Calculated properties

Task: estimate the DFT-PBEsol result for Bi2LaGaO6 in R3.
Answer: directionally averaged hole effective mass (harmonic mean) 2.586 m_0 and median optical transition energy 5.813 eV

Q: What does TASK give for As2B7Bi3Sb2 in R3m, #160?
A: The directionally averaged hole effective mass (harmonic mean) is 0.149 m_0.

Q: What does OFR2 give for Br2Cl4Cs2Te in I4/mmm, #139?
A: The directionally averaged hole effective mass (harmonic mean) is 1.445 m_0.

Task: estimate the DFT-PBEsol result for Al5As2GaP4 in Cm, #8 (-2% (001) biaxial strain).
Answer: directionally averaged hole effective mass (harmonic mean) 0.358 m_0, strain energy Es 7.933 meV atom⁻¹ and average in-plane stress (tensile positive) -3.028 GPa

Task: estimate the DFT-HSE06 result for cubic tungstia (at p = 20 GPa) (remark: doubtful).
Answer: directionally averaged hole effective mass (harmonic mean) 1.497 m_0

Q: What does SCAN give for As2BeGeNa2 in P3m1, #156 (remark: doubtful)?
A: The directionally averaged hole effective mass (harmonic mean) is 0.221 m_0.

Task: estimate the HSE06+D3 result for C6H4BBrO2 in C2/c (remark: doubtful).
Answer: directionally averaged hole effective mass (harmonic mean) 2.829 m_0

Q: What does rVV10 give for C18H8N4O2 in C2/m, #12 (at p = 2 GPa)?
A: The directionally averaged hole effective mass (harmonic mean) is 1.696 m_0.